First-principles data

HISS run on Co1 Ga1 Mo1 (space group I4mm), neutral Ga-site vacancy (VGa), 27-atom simulation cell (remark: doubtful) finished: net spin moment of the cell = 16.69 μB